First-principles data

Crystal	Space group	System	Theory	Result	expt.
In2Se5S	P1	+1% uniaxial strain along [001]	DD-r²SCANH	theoretical minimum vertical band gap 1.673 eV	-
SiSSe	C2/m	-1.5% biaxial strain in the (001) plane	DD-r²SCANH	theoretical minimum vertical band gap 4.681 eV	-
InScGaAl2N5	Cm	-	evGW@r²SCAN	theoretical minimum vertical band gap 3.630 eV	-
wurtzite beryllium sulfide	-	-	AM05	theoretical minimum vertical band gap 5.066 eV	-
AlSiTe3	C2/m	+1.5% biaxial strain in the (001) plane	DFT-HSE06	theoretical minimum vertical band gap 1.802 eV	-
La4Al3GaO12	P-1	-	DFT-HSE06	theoretical minimum vertical band gap 5.524 eV	-
CsAuO2	C2/m	-	RS-DDH	theoretical minimum vertical band gap 3.552 eV; median optical transition energy E_med 9.085 eV	-
GeSi2	P3m1	-1.2% uniaxial strain along [0001]	MS1	theoretical minimum vertical band gap 1.790 eV	-
Pb5Se4Te	R-3m	-2% biaxial strain in the (0001) plane	DFT-HSE06	theoretical minimum vertical band gap 0.764 eV; E_strained − E_unstrained 5.720 meV/atom; mean in-plane stress σ∥ (positive = tensile) -1.540 GPa	-
Sn2Ge2S3Se	Cm	+2% biaxial strain in the (001) plane	DFT-HSE06	theoretical minimum vertical band gap 0.266 eV	-
Pb4SSe2Te	P2/m	+1.6% biaxial strain in the (001) plane, other dimensions held	DFT-r2SCAN	theoretical minimum vertical band gap 0.584 eV	-
tetragonal silver gallium sulfide	-	-	MVS	theoretical minimum vertical band gap 2.147 eV	band gap 2.6 eV